| compound | symmetry | system | functional | remark | result |
|---|---|---|---|---|---|
| the reaction HF* → F* + H* on Al/Cu-terminated θ-CuAl2(101) | - | - | optB88-vdW//rev-vdW-DF2 | not checked against measurements | Δ$_{r}$E for separately adsorbed species -1.62 eV |
| the reaction BH3* + Cl* → BH2* + HCl* on Mo(321) precovered with 7.2 Cl per nm² | - | 1.11 nm² cell | harmonic transition-state theory on rev-vdW-DF2 | this method missed its lab check on clean surfaces' barriers; the layer rearranges into a higher form than its reference, and a lower one may exist | log10 of the forward reaction rate per site in s⁻¹ at unit coverages and 200 °C -8.8; log10 of the forward reaction rate per site in s⁻¹ at unit coverages and 300 °C -4.8; log10 of the forward reaction rate per site in s⁻¹ at unit coverages and 400 °C -2.0; log10(k$_{rev}$/s⁻¹) at 300 °C, per site at unit coverages 6.6 |
| gallium zinc oxide (amorphous, 1 Ga per 1 Zn) | - | O atom (neighbours Ga at 1.83 Å (which has 4 O), Ga at 1.88 Å (4 O), Ga at 2.11 Å (5 O)), undefected host, quenched structure no. 7, broadening width 1 eV, energies corrected to reproduce the experimental peak in ZnO | r2SCAN with a full core hole | not checked against measurements; a learned potential made the glass | O K-edge absorption cross section at the 1st of 2 peaks 1.26 Mb; σ$_{abs}$ at O K-edge peak 2 of 2 0.60 Mb |
| polar Pca2_1 Hf$_{0.5}$Zr$_{0.5}$O$_{2}$(001) slab between the Ta faces of two TaN(111) electrodes shorted together | - | 8 cation planes thick, ordered alloy, rock-salt TaN strained to fit the film, abrupt single-domain model, polarization counted from cubic fluorite, with 1/2 O added and 1/2 H added for each outermost cation at its top interface, polarized toward the top interface | PBEsol on r2SCAN+rVV10 geometries | not checked against measurements; an electrode reconstructed; an electrode reconstructed in the reference capacitor; includes any change in the interface's reconstruction | ΔE$_{OH}$ relative to the stoichiometric interface, O$_{2}$ and H$_{2}$ references at 0 K, uncorrected -5.02 eV per OH added |
| cubic SrTiO3 (Pm-3m) with Zr on 6.25% of the Ti sites (1.0×10²¹ cm⁻³) | - | periodic array of neutral dopants, at the undoped r2SCAN lattice, no spin-orbit coupling | HSE06 on r2SCAN geometries | not checked against measurements; forms that distort the whole host were lower | valence-band shift ΔE$_{v}$ relative to the undoped crystal, aligned at the host cores -0.027 eV; spectral weight P$_{Km}$(k) of the valence band edge state 100 %; Zr-projected weight of the valence-band edge 0.0 %; E$_{C}$(doped) − E$_{C}$(undoped) with the host cores aligned 0.045 eV; spectral weight P$_{Km}$(k) of the conduction band edge state 90 %; CBM weight on Zr 1.0 % |
| gas-phase dissociative electron capture by AlCl₂(hmds) giving neutral AlCl₂ and the hexamethyldisilazide anion | - | hmds: bis(trimethylsilyl)amido | ωB97M-V//ωB97X-D3(BJ) | not checked against measurements | thermochemical reaction threshold ΔE(0 K) 2.34 eV |
| quartz (silica) | P3$_{2}$21 | Zr$_\text{Si}$-O$_\text{i}$ pair, total magnetization (μB): 1 for q = -1, 0 for q = -2, metastable minimum for q = -2 | HSE06 | - | (2-/1-) CTL above the VBM 4.41 eV; (2-/1-) CTL below the CBM 3.41 eV |
| H-covered Ge(001)-2×1 | - | reaction GeCl2(g) + H* → GeHCl2* (insertion in a surface bond) at a surface Ge atom, 2.56 nm² cell | r2SCAN+rVV10 | not checked against measurements | activation energy from the adsorbed state 1.19 eV; transition-state energy relative to the separated reactants 0.45 eV; E$_{a}$,rev 1.61 eV; E$_{a}$,overall (largest energy increase from any state to a later one) 1.19 eV |